* rock-salt BaO with 1 Mg for Ba in 16 formula units, stress-free, space group R3m, pseudocubic axes a ≤ b ≤ c: PBEsol on r2SCAN+rVV10 geometries (remark: not checked against measurements) site-averaged aa component of the O Born effective charge tensor -2.67 e, mean Born charge of oxygen in the b direction -2.67 e, average Born effective charge of O along the c axis -2.67 e
* perovskite-type SrTiO3 in which neodymium replaces 1 of the strontium atoms and aluminum replaces 1 of the titanium atoms in 8 formula units, one quasirandom arrangement, vanishing stress tensor, sp. gr. P1, pseudocubic directions labeled so that a ≤ b ≤ c: PBEsol on r2SCAN+rVV10 geometries (remark: not checked against measurements) site-averaged aa component of the O Born effective charge tensor -3.05 e, mean Born charge of oxygen in the b direction -3.09 e, average Born effective charge of O along the c axis -3.09 e
* perovskite-type CaTiO3 in which barium replaces 4 of the calcium atoms and zirconium replaces 4 of the titanium atoms in 8 formula units, one quasirandom arrangement, vanishing stress tensor, sp. gr. P1, pseudocubic directions labeled so that a ≤ b ≤ c: PBEsol on r2SCAN+rVV10 geometries (remark: not checked against measurements) site-averaged aa component of the O Born effective charge tensor -2.92 e, mean Born charge of oxygen in the b direction -2.89 e, average Born effective charge of O along the c axis -2.72 e
* anatase TiO2 with 3 B for Ti and 1 interstitial B in 16 formula units, lowest arrangement found, stress-free, space group P1, the ideal anatase cell's axes a ≤ b: PBEsol on r2SCAN+rVV10 geometries (remark: not checked against measurements) site-averaged aa component of the O Born effective charge tensor -2.74 e, mean Born charge of oxygen in the b direction -2.52 e, average Born effective charge of O along the c axis -2.60 e
* Ruddlesden-Popper-type Ca4Zr3O10, (001) film at +2% biaxial strain, space group Pc, the ideal Ruddlesden-Popper cell's axes a ≤ b: PBEsol on r2SCAN+rVV10 geometries (remark: not checked against measurements; the Ruddlesden-Popper cell can't hold tilts that may lower it) site-averaged aa component of the O Born effective charge tensor -2.65 e, mean Born charge of oxygen in the b direction -2.65 e, average Born effective charge of O along the c axis -2.59 e
* Lu-doped rutile TiO2 with 1 Lu replacing Ti and 1 interstitial H per 16 formula units, most stable configuration found, cell and ions fully relaxed, P1 symmetry, ideal rutile axes (a ≤ b): PBEsol on r2SCAN+rVV10 geometries (remark: not checked against measurements; the rutile cell can't hold a distortion that may lower it) site-averaged aa component of the O Born effective charge tensor -2.95 e, mean Born charge of oxygen in the b direction -2.99 e, average Born effective charge of O along the c axis -3.60 e, site-averaged aa component of the H Born effective charge tensor 0.77 e, mean Born charge of hydrogen in the b direction 0.55 e, average Born effective charge of H along the c axis 0.45 e